Simulation summary

| Compound | Symmetry | Case | Method | Remark | Result |
|---|---|---|---|---|---|
| zinc-blende AlAs | F-43m | La on Al's site, neutral, 1e20 defects/cm³ | PBEsol (partly with r²SCAN force constants) + T-matrix and Boltzmann transport | the same calculation in r2SCAN missed its lab check; from a small supercell, whose images affect the defect strongly | avg. phonon-defect scattering rate (ΔIFC only, f = 0.5 THz) 0.60 ns⁻¹; avg. phonon-defect scattering rate (ΔIFC only, f = 1 THz) 110 ns⁻¹; avg. phonon-defect scattering rate (ΔIFC only, f = 1.5 THz) 57 ns⁻¹; avg. phonon-defect scattering rate (ΔIFC only, f = 2 THz) 81 ns⁻¹; avg. phonon-defect scattering rate (ΔIFC only, f = 3 THz) 71 ns⁻¹; avg. phonon-defect scattering rate (ΔIFC only, f = 4 THz) 52 ns⁻¹ |
| Mo on W's site in amorphous W4N | - | mean over sites | DFT (r2SCAN) | not checked against measurements; a learned potential made the glass | substitution energy with bulk Mo and bulk W as reference states -0.13 eV |
| Si dangling bond (Si_2O≡Si•) near the interface of the HfO₂/SiO₂ stack with Si(001) (model 2) | - | 0.5 Å into the Si from interface 1, the upper (001) face of Si against SiO2, total charge 0, reaction: Si• + H2 → Si-H + H | DFT (r2SCAN) | one path at one site in one model; the released atom ends up bonded, not free; only H's modes are counted; the same calculation in HSE06 missed its lab check | zero-point vibrational energy (ZPVE) correction to the forward barrier height, with H -0.072 eV; ZPE correction to the forward barrier (D) -0.051 eV; change in reverse barrier height due to zero-point energy, H case -0.184 eV; zero-point energy correction to the reverse barrier for deuterium -0.130 eV; reaction-energy shift from zero-point motion for ¹H 0.112 eV; ZPE correction to the reaction energy (D) 0.079 eV |
| P21/c monoclinic HfO₂ doped with Zr on 50% of cation sites, dopants filling adjacent cation planes in turn, planes normal to b of the polar phase | - | fully relaxed Hf₁₆Zr₁₆O₆₄ supercell | hybrid DFT (HSE06) | - | shortest cell edge in the pseudocubic setting 5.139 Å; median of the three pseudocubic lattice parameters 5.185 Å; longest edge of the pseudocubic cell 5.313 Å |
| HCl on unpassivated, bare Ru(10-10) | - | coverage 1.09 per nm², reacted: split into Cl (on Ru) and H (on Ru), 1 Cl-H bond opened | RPBE | - | length of the shortest adsorbate-to-surface Cl-Ru bond 2.43 Å |
| H at the coincidence interface of Ru(0001) with β-Si₃N₄(0001) | - | area per solute 1.58 nm², supercell with 25:3 surface cells, rotation angle 30°, in-plane strains in Si₃N₄ of 2.6% and 2.6% | DFT (PBEsol) | not checked against measurements; an idealized interface, with no sites tried inside the Si3N4 | energy change on moving the solute from an interstitial site in bulk Ru to the most stable segregation site -0.64 eV |
| gas-phase silyl group transfer between CrO₂Cl₂ and Si₂H₆ producing CrO₂(SiH₃)Cl and SiH₃Cl | - | - | ωB97X-D3(BJ) | - | Si-Cl distance (new bond, second product) 2.05 Å; Mayer bond order of the second product's new silicon–chlorine bond 1.13; q(Si) (Hirshfeld, second product) 0.34 e |
| amorphous InGaZnO4 | - | Zn atom (bonded to 5 O; 3.80 Å from the defect) at an O vacancy holding one H (charge -1; as H on metal; the missing O was bonded to 1 In and 3 Ga; nearest metals Ga at 2.0 Å, Ga at 2.2 Å, Ga at 2.5 Å, In at 2.5 Å and In at 2.9 Å) | HSE06 on r²SCAN geometries | such values missed their lab check; a learned potential made the glass; metals trap two of the electrons, and in HSE06 such forms are almost never as stable as charge +1 | ⁶⁷Zn NMR quadrupolar coupling parameter C_Q 22.7 MHz |
| amorphous Si₃N₄ surface with 4.3 NH₂ nm⁻² and 4.3 NH nm⁻² | - | reaction imidazole → N2C3H3* + H* (by N-H scission, opening one of the surface's Si-N bonds), supercell area of 1.16 nm² | rev-vdW-DF2//r²SCAN+rVV10 | r2SCAN+rVV10 missed its lab check on barriers; its edge-sharing tetrahedra may be unusually reactive; one patch of a glass that a learned potential made; the slab has a lower form | surface reaction barrier starting from the adsorbed state 1.08 eV; apparent activation energy relative to the separated reactants 0.18 eV |
| Al(C₂H₅)₂(CH₃O)(ads) → Al(C₂H₅)(CH₃O)(ads) + C₂H₅(ads) on Al₃Ta(110) with Al termination | - | - | r²SCAN+rVV10//rev-vdW-DF2 | the same calculation in rev-vdW-DF2 missed its lab check; an earlier saddle may be higher; no saddle, and the path may rise further; the top lies below the separated reactants or products | barrier along the proposed path, relative to the adsorbed reactant 0.01 eV; apparent activation energy along the proposed path, relative to the reactant in the gas phase -2.38 eV |
| AlMe2Cl adsorbed on bare amorphous Al2O3 | - | coverage 0.90 per nm², reacted: split into AlC2H6 (on Al and O) and Cl (on Al), 1 Al-Cl bond opened | rev-vdW-DF2//r²SCAN+rVV10 | not checked against measurements; one small patch, and a learned potential made the glass; counts from the monomer, though the vapour can be largely dimers; other products may be lower | E_ads for reactive adsorption from the gas phase (negative if exothermic) -2.94 eV |
| monoclinic HfO2 | P21/c | Ba on Hf's site, net spin 1 μB at charge -1 and 0 μB at charge -2 | hybrid DFT (HSE06) | one charge is never the lowest (negative U) | (1−/2−) charge transition level above the VBM 1.54 eV; (1−/2−) charge transition level below the CBM 4.18 eV |
| acid hydrolysis of the Nb–O bond in the Nb₂O₅ cluster model NbO(OH)₂-ONbO(OH)₂ by aqueous H₃O⁺ | - | explicit solvation by 3 extra waters, 1 molar etchant, hydrolytic mechanism | ωB97M-V/C-PCM//B3LYP-D4 | this method missed its lab check; rough, as its top isn't a saddle; the metal has fewer neighbors than in many solids, so may react far more easily than its film; the metal may hold too few waters; ωB97M-V's barriers on metals are below measured ones; forms with a further bridge, which can be much lower, were left out | activation free energy at 25 °C (largest rise from the reactants or any earlier minimum) 73.6 kJ/mol; log10(k_Eyring/s⁻¹) per bond at 25 °C with 1 mol/L etchant -0.1 |
| clean C54-TiSi₂(001) slab | - | surface Ti atom (bonded to 8 Si, and to F of the adsorbate; 0.1 Å above the adsorbate-free surface's top heavy atom) beside adsorbed atomic F, surface coverage 0.64 nm⁻² | r²SCAN ΔSCF on r²SCAN+rVV10 geometries | its lab check passed, but had no case like this; the thin slab distorts; the surface is metastable, as it has a lower form; its calibration, in a metal, may not carry over | binding energy E_b of the titanium 2p3/2 level with respect to the Fermi energy after calibration to one experimental line 454.51 eV |
| gas-phase reaction [Sn(OEt)4]2 → 2 Sn(OEt)4 | - | - | a collision-limit estimate on ωB97M(2)//PBE0-D3(BJ) | not checked against measurements | log10 k_∞ (s⁻¹), upper bound, 200 °C 4.5; log10 k_∞ (s⁻¹), upper bound, 300 °C 7.4; log10 k_∞ (s⁻¹), upper bound, 400 °C 9.3 |
| a free-standing (101) film of 8 cation layers cut from polar orthorhombic (Pca21) ZrO2 | - | polar axis c, with 5 H2O taken up on each face per 37 Å² cell | PBEsol on r²SCAN+rVV10 geometries | the same calculation in r2SCAN+rVV10 missed its lab check; includes the effect of the field from its faces' net charge; it may have no barrier to the lower form; only metastable | binding energy per adsorbed H₂O relative to the pristine film (negative for favorable binding) -1.118 eV |